Relaxed structures from a DFT study of these cases:
- C on O's site with added H near the interface of amorphous Al2O3 on amorphous InGaZn4O7
- C on O's site near the interface of amorphous Al2O3 on amorphous InGaZn4O7

They can include metastable forms and reference structures, such as a clean host or a free molecule. Learned potentials proposed many of the starting structures, and made any amorphous part.

A periodic cell (Al52CGa11HIn11O154Zn44, charge -1), relaxed in r2SCAN:
274
Lattice="11 0 0 0 11 0 0 0 25.5228" pbc="T T T"
Al 3.612 1.356 0.053
Zn 3.558 4.406 0.052
Zn 0.547 1.338 0.205
O 5.513 3.9 0.174
O 8.549 7.744 0.16
Al 10.669 4.581 0.36
Zn 2.213 6.986 0.409
Zn 5.073 8.628 0.383
Ga 6.635 0.496 0.526
Zn 10.498 7.905 0.467
O 6.997 9.727 0.572
In 7.549 5.805 0.672
O 3.196 8.85 0.796
Zn 8.606 2.292 1.438
O 2.978 5.605 1.442
O 5.992 7.193 1.421
O 3.949 1.862 1.71
O 10.414 1.555 1.822
O 6.86 1.363 2.126
O 7.753 3.973 2.065
O 10.841 4.469 2.147
O 0.87 7.597 2.093
In 7.736 8.442 2.11
In 5.689 3.198 2.281
Zn 4.447 6.521 2.393
O 8.661 6.581 2.546
Zn 1.346 5.691 2.6
Zn 2.363 8.902 2.653
Zn 10.738 10.879 2.77
O 9.544 9.358 2.893
O 1.674 10.685 2.979
Ga 3.043 0.951 3.073
Zn 0.323 2.76 3.166
O 4.853 4.881 3.322
Zn 10.473 7.69 3.542
In 8.936 4.81 3.642
O 3.796 7.913 3.627
O 6.944 9.597 3.617
O 2.152 2.44 3.792
O 4.39 10.984 3.845
Zn 6.274 0.641 3.866
O 5.485 2.54 4.373
O 1.962 5.456 4.447
Zn 5.3 8.916 4.459
Ga 8.636 10.034 4.546
O 10.265 0.169 4.745
O 10.187 3.337 4.704
In 3.429 3.824 4.69
Zn 5.722 5.739 4.837
O 0.912 8.356 4.844
O 9.975 6.262 4.998
Zn 2.601 7.298 5.08
O 7.686 0.474 5.303
O 7.559 5.018 5.277
Zn 0.936 10.293 5.27
O 6.326 7.375 5.557
In 0.384 4.799 5.736
O 8.928 8.6 5.66
Zn 4.277 0.439 5.752
Zn 9.439 1.595 5.886
Ga 8.097 6.867 5.892
O 2.405 0.228 6.13
O 4.642 4.666 6.114
In 6.44 3.243 6.196
O 5.178 9.755 6.198
O 1.855 3.565 6.625
In 10.708 7.894 6.594
O 3.252 7.763 6.823
Zn 6.715 10.848 6.894
O 5.405 1.468 7.001
Zn 1.554 1.64 7.029
O 8.202 2.464 7.143
Zn 5.352 8.204 7.309
O 0.596 6.133 7.412
O 0.66 9.54 7.367
Zn 2.692 9.588 7.424
O 10.721 1.498 7.561
O 8.814 6.937 7.675
Zn 4.707 5.171 7.996
O 6.247 4.042 8.226
Zn 2.373 6.784 8.207
O 6.918 9.694 8.404
Zn 4.257 1.206 8.547
Zn 9.719 2.876 8.531
Ga 1.978 3.845 8.488
O 5.628 6.795 8.555
Zn 0.055 10.87 8.633
Zn 7.033 2.365 8.803
O 3.778 10.362 8.781
O 2.577 2.144 8.87
Zn 7.282 5.646 8.891
Zn 10.229 5.726 8.915
O 3.104 5.133 9.106
In 8.448 8.52 9.183
O 8.779 4.479 9.333
O 0.383 4.002 9.366
O 2.223 7.848 9.742
O 9.597 10.163 9.754
O 5.716 1.389 9.905
Zn 5.845 10.271 10.009
O 8.612 2.045 10.082
O 10.372 7.181 10.194
O 1.234 10.972 10.207
O 7.592 7.083 10.392
Zn 5.587 7.217 10.563
In 2.974 9.611 10.633
Ga 8.643 0.39 10.88
In 2.175 1.691 10.97
Ga 1.022 7.321 10.986
O 4.883 8.947 10.953
Ga 8.43 3.679 11.112
Zn 3.565 5.087 11.168
Zn 0.393 4.378 11.318
Ga 5.441 2.445 11.383
O 6.617 3.887 11.373
Zn 10.929 10.071 11.422
O 7.245 10.41 11.394
O 3.724 3.139 11.507
O 9.608 4.938 11.841
Zn 8.974 6.929 11.753
O 3.447 0.296 11.867
O 1.574 5.807 11.985
C 4.789 6.219 12.139
O 1.177 8.789 12.077
O 9.875 0.432 12.227
O 0.757 2.679 12.163
H 4.341 7.216 12.235
Zn 6.455 5.401 12.735
O 9.329 8.572 12.752
O 8.477 2.613 12.868
Zn 7.659 9.507 13.022
O 5.674 1.587 13.102
Ga 10.219 2.014 13.159
Al 4.145 0.538 13.437
O 8.034 6.193 13.669
Zn 10.976 8.553 13.707
Zn 9.684 5.267 13.807
Al 1.911 6.061 13.807
Zn 4.306 3.377 13.943
O 2.897 7.494 14.001
Ga 7.118 2.41 14.084
Zn 1.609 2.675 14.149
Zn 4.747 6.792 14.149
O 3.278 1.747 14.295
O 6.204 4.043 14.338
O 2.652 4.481 14.253
O 0.236 6.619 14.318
O 6.25 8.179 14.306
O 0.247 1.264 14.442
O 10.512 3.702 14.402
O 4.191 10.02 14.39
O 7.169 10.534 14.622
O 1.189 9.623 14.843
Al 2.822 8.96 14.93
Al 7.628 7.277 15.021
Al 5.735 9.692 15.29
Al 0.347 0.001 15.568
O 7.79 1.845 15.737
O 4.423 5.775 15.904
O 9.047 7.826 15.915
Al 8.086 0.134 15.968
O 9.698 10.426 15.975
Al 10.734 3.746 16.122
Al 2.933 4.447 16.143
Al 5.94 4.705 16.069
Al 0.264 6.672 16.142
O 4.582 3.309 16.169
O 1.891 6.017 16.219
O 1.484 3.257 16.271
O 6.922 6.306 16.312
O 5.319 0.17 16.583
O 10.105 5.398 16.605
O 3.196 8.46 16.59
O 6.346 8.91 16.778
O 7.415 4.089 16.992
Al 9.758 8.973 16.995
O 0.913 0.511 17.077
Al 4.816 1.805 17.082
O 0.353 8.197 17.11
O 9.859 2.8 17.252
Al 3.457 6.518 17.38
Al 1.6 1.992 17.537
Al 7.958 2.462 17.526
Al 8.487 5.403 17.507
O 7.73 0.051 17.741
Al 1.948 8.691 17.845
O 3.276 1.55 17.941
O 3.174 4.721 17.933
Al 6.423 7.483 17.857
Al 6.063 10.27 18.014
O 6.142 2.32 18.203
O 5.01 6.566 18.409
O 7.768 6.61 18.627
O 2.453 7.243 18.66
O 9.476 9.441 18.691
O 1.095 2.957 18.926
O 2.225 10.062 18.874
O 8.769 1.913 19.134
Al 10.182 3.086 19.102
O 9.168 4.587 19.073
O 5.983 8.84 19.135
Al 8.935 0.149 19.259
Al 3.325 0.383 19.279
O 5.077 0.147 19.366
Al 2.527 4.196 19.47
Al 5.732 3.087 19.718
O 6.441 4.683 20.048
O 3.93 3.09 20.114
O 1.149 5.306 20.061
Al 5.186 5.932 20.058
Al 10.008 8.502 20.077
Al 8.197 5.616 20.155
O 0.733 8.425 20.175
O 10.673 0.265 20.28
Al 2.027 6.977 20.35
Al 1.182 10.158 20.447
O 9.375 6.977 20.485
O 3.573 5.578 20.642
Al 5.027 8.646 20.604
O 7.749 10.809 20.574
O 2.437 0.445 20.822
Al 6.1 0.347 20.895
O 10.527 3.046 20.945
O 3.3 8.346 21.013
O 5.903 2.075 21.163
O 5.836 7.147 21.197
Al 0.574 4.377 21.42
Al 10.737 1.448 21.68
O 9.515 9.188 21.653
O 5.29 9.986 21.692
Al 4.252 2.631 21.858
O 8.358 5.547 22.03
O 2.182 3.768 22.055
O 1.826 6.638 22.154
Al 9.027 7.296 22.198
Al 8.404 10.486 22.238
O 0.942 10.079 22.389
O 9.229 1.135 22.536
Al 3.28 5.335 22.515
Al 2.339 0.329 22.615
O 3.957 1.152 22.795
O 4.707 4.083 22.824
Al 2.968 8.068 22.778
O 6.832 0.324 23.008
O 1.054 1.631 22.951
O 10.78 4.818 22.964
O 7.623 7.942 23
Al 5.968 7.211 23.086
O 4.203 6.823 23.179
Al 8.949 4.581 23.346
O 10.43 7.495 23.29
O 7.545 3.378 23.403
Al 10.61 9.309 23.396
Al 5.059 10.562 23.41
O 3.252 9.843 23.508
Al 7.893 1.661 23.565
Al 0.812 6.356 23.676
Al 1.638 3.275 23.785
O 8.957 9.947 23.905
Al 6.033 4.217 24.005
O 2.268 5.094 24.099
O 5.745 8.859 24.102
O 6.536 5.877 24.208
O 1.927 7.864 24.246
Al 7.689 8.885 24.556
O 3.019 2.749 24.77
Al 2.11 9.572 25.028
O 5.039 0.412 25.099
O 0.389 3.169 25.116
O 9.064 4.729 25.128
O 0.286 9.536 25.111
O 8.007 1.473 25.288
O 0.325 6.147 25.44
O 2.164 0.333 25.475

A periodic cell (Al52CGa11HIn11O154Zn44, charge -1), relaxed in r2SCAN:
274
Lattice="11 0 0 0 11 0 0 0 25.5228" pbc="T T T"
Al 3.625 1.351 0.038
Zn 3.579 4.417 0.054
Zn 0.553 1.328 0.204
O 5.537 3.921 0.172
O 8.552 7.733 0.152
Al 10.673 4.579 0.356
Zn 2.213 6.991 0.411
Zn 5.076 8.619 0.365
Ga 6.639 0.48 0.53
Zn 10.497 7.902 0.467
O 6.999 9.712 0.569
In 7.542 5.787 0.664
O 3.203 8.849 0.788
Zn 8.613 2.261 1.448
O 2.97 5.603 1.437
O 5.981 7.178 1.406
O 3.964 1.832 1.703
O 10.414 1.519 1.815
O 6.87 1.325 2.14
O 7.752 3.941 2.053
O 10.835 4.455 2.143
O 0.865 7.587 2.093
In 7.727 8.421 2.103
In 5.698 3.165 2.277
Zn 4.447 6.501 2.386
O 8.633 6.551 2.53
Zn 1.339 5.678 2.591
Zn 2.366 8.89 2.645
Zn 10.738 10.844 2.784
O 9.53 9.324 2.902
O 1.674 10.667 2.93
Ga 3.044 0.92 3.057
Zn 0.308 2.734 3.151
O 4.826 4.838 3.296
Zn 10.466 7.662 3.539
In 8.918 4.782 3.628
O 3.785 7.889 3.617
O 6.929 9.562 3.623
O 2.137 2.402 3.768
Zn 6.261 0.607 3.888
O 4.37 10.96 3.869
O 5.503 2.5 4.359
O 1.94 5.436 4.44
Zn 5.289 8.875 4.469
Ga 8.616 9.99 4.558
O 10.248 0.124 4.743
O 10.156 3.299 4.681
In 3.388 3.793 4.67
Zn 5.698 5.688 4.807
O 0.878 8.324 4.856
O 9.945 6.233 4.983
Zn 2.577 7.289 5.063
O 7.667 0.414 5.346
O 7.534 4.981 5.254
Zn 0.891 10.244 5.346
O 6.271 7.319 5.567
In 0.35 4.76 5.71
O 8.88 8.555 5.682
Zn 4.24 0.362 5.785
Zn 9.404 1.548 5.886
Ga 8.046 6.819 5.882
O 4.625 4.609 6.075
O 2.39 0.126 6.21
In 6.419 3.187 6.18
O 5.185 9.71 6.208
O 1.817 3.499 6.564
In 10.662 7.849 6.595
O 3.238 7.746 6.802
Zn 6.689 10.784 6.943
O 5.378 1.415 7.022
Zn 1.498 1.575 7.003
O 8.173 2.437 7.146
Zn 5.3 8.151 7.317
O 0.536 6.089 7.389
O 0.578 9.516 7.368
O 10.665 1.437 7.53
Zn 2.617 9.501 7.576
O 8.69 6.859 7.677
Zn 4.672 5.095 7.944
Zn 2.355 6.69 8.132
O 6.223 4.014 8.197
Ga 1.907 3.77 8.435
Zn 9.664 2.84 8.518
O 6.819 9.599 8.465
Zn 4.233 1.176 8.579
O 5.519 6.738 8.597
Zn 10.953 10.838 8.638
O 2.511 2.063 8.816
Zn 6.987 2.344 8.804
Zn 7.236 5.631 8.863
Zn 10.16 5.68 8.887
O 3.829 10.3 8.89
O 3.058 5.062 8.982
O 0.276 3.907 9.242
In 8.396 8.448 9.215
O 8.706 4.474 9.356
O 2.112 7.996 9.478
O 9.468 10.171 9.734
O 5.688 1.383 9.939
O 8.55 2.066 10.095
O 10.237 7.252 10.052
Zn 5.761 10.199 10.072
O 1.109 10.945 10.23
O 7.46 7.056 10.462
Zn 5.459 7.028 10.56
Ga 0.96 7.308 10.739
In 2.842 9.601 10.662
Ga 8.539 0.403 10.856
In 2.084 1.656 10.928
Ga 8.362 3.717 11.13
Zn 3.382 4.994 11.1
O 4.772 8.829 11.136
Zn 0.294 4.356 11.238
Ga 5.373 2.5 11.372
O 3.626 3.074 11.355
O 6.545 3.945 11.395
O 1.57 5.726 11.378
Zn 10.765 9.961 11.439
O 7.154 10.424 11.453
O 9.557 4.977 11.836
Zn 8.907 6.966 11.785
O 3.396 0.271 11.853
O 1.229 8.719 11.916
O 0.678 2.672 12.116
H 3.85 6.892 12.148
O 9.753 0.407 12.244
C 4.585 6.087 12.266
O 9.506 8.659 12.61
Zn 6.372 5.4 12.83
O 8.432 2.623 12.866
Zn 4.999 8.235 12.967
O 5.576 1.68 13.14
Ga 10.171 2.007 13.138
Zn 7.961 9.724 13.087
Al 4.068 0.586 13.411
O 7.985 6.269 13.62
Zn 0.237 8.453 13.62
Zn 9.78 5.404 13.783
O 3.244 7.711 13.985
Ga 7.144 2.388 14.137
Zn 1.558 2.795 14.066
Al 3.582 6.015 14.118
O 6.507 8.523 14.126
Zn 4.386 3.162 14.192
O 3.132 1.675 14.333
O 2.84 4.405 14.282
O 0.216 1.31 14.426
O 10.499 3.747 14.387
O 6.246 4.05 14.378
O 0.044 6.753 14.38
O 4.322 10.094 14.362
O 7.297 10.835 14.616
O 1.328 9.698 14.767
Al 7.585 7.357 14.976
Al 2.939 9.052 15.018
Al 5.885 9.926 15.268
Al 0.423 0.023 15.515
O 7.864 1.975 15.83
O 4.336 5.747 15.792
Al 8.224 0.269 16.031
Al 5.963 4.798 16.049
O 8.867 7.905 16.025
O 9.775 10.454 15.966
Al 10.755 3.803 16.098
Al 0.371 6.697 16.082
O 4.642 3.322 16.234
Al 2.914 4.424 16.197
O 1.97 6.045 16.25
O 6.7 6.449 16.174
O 1.487 3.279 16.273
O 5.385 0.274 16.573
O 10.21 5.456 16.657
O 3.205 8.509 16.657
O 6.285 8.981 16.706
O 0.972 0.526 17.038
O 7.468 4.261 16.997
Al 9.766 8.996 16.986
O 0.37 8.23 17.066
Al 4.88 1.852 17.177
O 9.89 2.909 17.281
Al 3.432 6.54 17.376
Al 1.628 2.005 17.53
Al 8.003 2.631 17.56
Al 8.657 5.438 17.578
Al 6.417 7.499 17.739
O 7.767 0.022 17.752
Al 1.927 8.713 17.877
O 3.307 1.576 17.963
O 3.201 4.719 17.958
Al 6.087 10.285 17.99
O 6.221 2.411 18.248
O 5.014 6.566 18.344
O 7.767 6.628 18.554
O 2.444 7.253 18.672
O 9.54 9.484 18.691
O 1.131 2.953 18.939
O 2.227 10.09 18.895
O 8.815 1.937 19.118
Al 10.235 3.108 19.125
O 9.196 4.614 19.134
O 5.972 8.846 19.084
O 5.109 0.19 19.34
Al 8.959 0.172 19.253
Al 3.342 0.401 19.294
Al 2.551 4.201 19.494
Al 5.763 3.131 19.769
Al 5.186 5.972 20.013
O 3.96 3.1 20.132
O 6.454 4.734 20.063
O 1.158 5.306 20.07
Al 10.021 8.542 20.081
Al 8.167 5.664 20.155
O 0.745 8.438 20.188
O 10.701 0.287 20.299
Al 2.033 6.984 20.356
O 9.321 7.039 20.46
Al 1.2 10.177 20.469
O 3.589 5.589 20.631
Al 5.041 8.67 20.576
O 7.777 10.829 20.574
O 2.469 0.457 20.845
Al 6.128 0.368 20.884
O 10.553 3.054 20.961
O 3.318 8.354 21.006
O 5.926 2.091 21.188
O 5.851 7.172 21.165
Al 0.596 4.383 21.435
Al 10.754 1.458 21.698
O 9.546 9.214 21.668
O 5.302 10.011 21.665
Al 4.257 2.635 21.875
O 8.389 5.567 22.025
O 2.208 3.77 22.056
O 1.844 6.64 22.152
Al 9.041 7.313 22.193
Al 8.421 10.5 22.247
O 0.962 10.091 22.407
Al 3.3 5.342 22.513
Al 2.356 0.338 22.639
O 9.244 1.147 22.552
O 3.974 1.16 22.817
O 4.72 4.091 22.825
Al 2.989 8.074 22.771
O 6.847 0.327 23.004
O 1.073 1.644 22.962
O 10.8 4.823 22.973
O 7.634 7.962 22.982
Al 5.984 7.222 23.064
O 4.224 6.828 23.164
Al 8.963 4.593 23.341
O 10.446 7.499 23.279
O 7.559 3.388 23.394
Al 10.621 9.316 23.4
Al 5.077 10.564 23.399
O 3.275 9.838 23.5
Al 7.897 1.67 23.568
Al 0.828 6.361 23.677
Al 1.656 3.284 23.797
O 8.969 9.953 23.916
Al 6.049 4.228 23.998
O 2.285 5.101 24.098
O 5.756 8.862 24.086
O 6.554 5.888 24.185
O 1.944 7.864 24.239
Al 7.699 8.883 24.553
O 3.041 2.76 24.777
Al 2.121 9.569 25.019
O 5.051 0.402 25.095
O 0.406 3.168 25.125
O 9.072 4.729 25.123
O 0.297 9.529 25.115
O 7.995 1.477 25.29
O 2.174 0.337 25.43
O 0.332 6.147 25.436

A periodic cell (Al52CGa11HIn11O154Zn44, net moment 1 μB), relaxed in r2SCAN:
274
Lattice="11 0 0 0 11 0 0 0 25.5228" pbc="T T T"
O 2.198 0.341 0.032
Al 3.638 1.38 0.039
Zn 3.615 4.403 0.087
Zn 0.58 1.362 0.228
O 5.545 3.892 0.188
Zn 2.377 6.915 0.228
O 8.6 7.824 0.205
Zn 5.115 8.718 0.337
Al 10.705 4.63 0.373
Ga 6.685 0.566 0.484
Zn 10.562 7.933 0.478
O 7.031 9.79 0.577
In 7.588 5.891 0.658
O 3.228 8.839 0.77
O 6.013 7.27 1.426
Zn 8.638 2.367 1.477
O 3.018 5.648 1.452
O 3.971 1.906 1.71
O 10.446 1.607 1.864
O 6.883 1.4 2.129
O 7.763 4.039 2.089
O 0.827 7.659 2.135
In 7.731 8.515 2.131
O 10.867 4.535 2.159
In 5.714 3.231 2.294
Zn 4.484 6.581 2.392
Zn 1.363 5.784 2.559
O 8.666 6.653 2.592
Zn 2.358 8.909 2.572
Zn 10.676 10.936 2.786
Ga 3.052 0.996 3.034
O 9.515 9.407 3.002
O 1.668 10.708 3.02
Zn 0.323 2.848 3.188
O 4.866 4.928 3.343
Zn 10.445 7.708 3.546
O 3.781 7.958 3.633
In 8.892 4.883 3.682
O 6.934 9.617 3.701
O 2.154 2.463 3.805
O 4.382 0.031 3.854
Zn 6.299 0.666 3.851
O 5.507 2.548 4.402
O 1.929 5.529 4.45
Zn 5.235 9.003 4.481
Ga 8.638 10.055 4.64
O 10.157 3.427 4.717
In 3.394 3.899 4.666
O 10.283 0.204 4.808
Zn 5.721 5.808 4.854
O 0.907 8.448 4.877
Zn 1.089 10.4 5.028
O 9.889 6.389 5.074
Zn 2.592 7.362 5.086
O 7.534 5.07 5.345
O 7.671 0.498 5.375
Zn 4.263 0.576 5.724
In 0.334 4.907 5.74
O 6.309 7.426 5.652
Zn 9.397 1.614 5.932
O 8.873 8.711 5.899
Ga 8.087 6.919 6.012
O 4.651 4.67 6.101
O 2.393 0.25 6.178
In 6.415 3.303 6.223
O 5.014 9.804 6.248
O 1.753 3.586 6.584
In 10.739 8.078 6.606
O 3.239 7.759 6.853
Zn 6.623 10.834 6.885
Zn 1.434 1.673 6.953
O 5.38 1.512 7.072
O 8.167 2.551 7.184
Zn 5.315 8.178 7.314
O 0.447 6.243 7.42
Zn 2.817 9.637 7.408
O 10.648 1.469 7.601
O 0.843 9.368 7.721
O 8.582 6.93 7.873
Zn 4.603 5.152 7.972
Zn 2.19 6.877 8.2
O 6.151 4.077 8.372
O 6.745 9.644 8.383
Zn 9.654 2.94 8.527
Ga 1.892 3.858 8.454
Zn 4.179 1.245 8.573
Zn 0.078 10.858 8.634
O 5.472 6.803 8.678
O 2.47 2.132 8.831
Zn 6.923 2.359 8.808
O 2.962 5.205 8.914
Zn 10.124 5.793 8.934
O 3.772 10.374 8.946
Zn 7.169 5.771 8.97
O 0.258 4.014 9.292
In 8.245 8.581 9.308
O 8.639 4.565 9.45
O 9.548 10.17 9.689
O 2.573 7.658 9.947
O 5.658 1.334 9.957
Zn 5.701 10.224 9.975
O 8.54 2.073 10.062
O 10.579 7.069 10.323
O 1.151 10.949 10.317
Zn 4.44 6.968 10.357
H 6.06 4.215 10.665
O 7.557 7.237 10.715
Ga 8.591 0.403 10.766
In 2.891 9.674 10.765
In 2.062 1.713 10.918
Ga 8.43 3.656 11.14
Ga 1.221 7.199 11.12
O 4.831 8.885 11.101
Zn 0.322 4.414 11.259
O 7.263 10.274 11.283
O 3.624 3.079 11.419
O 6.483 3.744 11.408
Zn 10.8 9.963 11.424
Ga 5.165 2.111 11.541
Zn 9.154 6.916 11.828
O 3.508 0.432 11.934
O 9.557 4.907 11.907
O 0.62 2.669 12.017
O 1.321 8.804 12.038
O 1.553 5.669 12.145
C 4.926 6.096 12.126
Zn 6.162 7.845 12.063
O 9.662 0.401 12.294
Zn 3.46 4.788 12.255
O 9.565 8.703 12.583
O 8.457 2.659 12.901
Zn 6.516 5.271 12.999
Zn 8.208 9.967 13.007
O 5.687 1.424 13.204
Ga 10.261 2.051 13.192
Al 4.176 0.389 13.553
O 8.094 6.261 13.681
Zn 0.141 8.58 13.668
Zn 9.515 5.028 13.901
Ga 7.086 2.366 14.142
O 2.723 4.38 14.143
Al 1.616 5.862 14.079
Zn 4.566 6.55 14.146
O 2.756 7.252 14.067
O 0.464 1.12 14.208
Zn 1.877 2.506 14.201
O 10.976 6.707 14.163
O 6.184 7.96 14.216
O 4.213 9.737 14.259
O 10.66 3.643 14.407
O 6.472 4.045 14.471
O 7.213 10.376 14.578
O 3.351 1.268 14.778
Al 2.834 8.767 14.93
O 1.278 9.568 14.883
Al 7.594 7.195 15.11
Al 5.76 9.506 15.177
Al 0.407 10.989 15.499
O 7.83 1.782 15.754
O 9.714 10.382 15.821
Al 8.103 0.076 15.908
O 1.227 5.591 15.902
O 4.405 5.658 15.919
O 9.078 7.805 15.925
Al 10.737 6.733 15.977
O 1.812 3.078 16.124
Al 0.167 4.064 16.076
Al 3.192 4.218 16.053
Al 5.967 4.49 16.133
O 4.697 3.138 16.249
Al 4.17 1.435 16.358
O 9.763 5.316 16.425
O 6.957 6.106 16.351
O 5.227 10.966 16.401
O 3.181 8.209 16.58
O 6.393 8.726 16.664
Al 9.803 9.029 16.976
O 0.754 0.459 17.071
O 0.311 8.102 17.059
O 10.697 2.997 17.326
O 7.249 3.82 17.256
Al 1.34 2.023 17.511
Al 8.378 5.178 17.55
Al 3.608 6.454 17.479
O 7.625 0.017 17.629
Al 7.65 2.106 17.697
O 3.115 1.407 17.76
O 3.084 4.746 17.812
Al 1.892 8.545 17.828
Al 6.504 7.406 17.9
Al 5.994 10.172 17.877
O 5.097 6.485 18.46
O 7.82 6.51 18.634
O 9.094 1.788 18.748
O 2.477 7.147 18.659
O 9.499 9.451 18.661
O 2.136 9.97 18.79
O 6.403 1.946 18.925
Al 3.213 0.329 19.132
O 1.326 2.817 19.12
Al 10.34 3.1 19.065
O 9.185 4.485 19.088
O 6.076 8.793 19.062
O 4.924 10.923 19.196
Al 9.11 0.133 19.311
Al 2.567 4.116 19.389
Al 5.778 3.177 19.946
O 3.979 3.183 20.117
O 1.239 5.239 20.069
Al 10.018 8.47 20.052
O 6.501 4.763 20.202
Al 8.282 5.57 20.184
Al 5.263 6.031 20.183
O 0.744 8.361 20.163
O 10.719 0.228 20.305
Al 2.095 6.922 20.365
Al 1.221 10.084 20.44
Al 6.104 0.58 20.464
O 9.422 6.94 20.477
O 7.796 10.984 20.525
Al 5.09 8.832 20.574
O 3.644 5.668 20.704
O 2.472 0.377 20.767
O 10.553 3.02 20.927
O 3.356 8.43 20.989
O 5.876 7.317 21.239
O 5.797 2.094 21.361
Al 0.666 4.297 21.415
O 9.429 9.188 21.574
O 5.417 10.232 21.573
Al 10.769 1.431 21.689
Al 4.136 2.696 21.922
O 2.282 3.732 22.113
O 8.427 5.557 22.061
O 1.873 6.657 22.152
Al 9.041 7.326 22.186
Al 8.368 10.537 22.219
O 0.959 10.056 22.369
O 9.253 1.166 22.528
Al 2.357 0.321 22.572
Al 3.34 5.391 22.559
Al 3.011 8.133 22.748
O 3.883 1.211 22.87
O 4.725 4.139 22.872
O 1.07 1.626 22.952
O 10.872 4.779 22.963
Al 5.993 7.288 23.123
O 7.677 7.926 23.075
O 6.932 0.31 23.204
O 4.23 6.89 23.213
O 10.463 7.518 23.254
Al 5.143 10.705 23.322
O 7.601 3.408 23.439
Al 9.018 4.589 23.363
Al 10.654 9.323 23.415
O 3.288 9.882 23.483
Al 7.96 1.688 23.609
Al 0.833 6.385 23.645
Al 1.636 3.301 23.819
O 9.032 9.964 23.872
Al 6.076 4.243 24.021
O 2.31 5.147 24.126
O 5.781 8.938 24.063
O 6.529 5.917 24.249
O 1.941 7.918 24.204
Al 7.742 8.957 24.558
O 2.989 2.786 24.831
Al 2.151 9.602 25.016
O 5.073 0.467 25.098
O 0.382 3.189 25.138
O 9.109 4.803 25.139
O 0.328 9.57 25.121
O 8.114 1.535 25.338
O 0.381 6.187 25.433
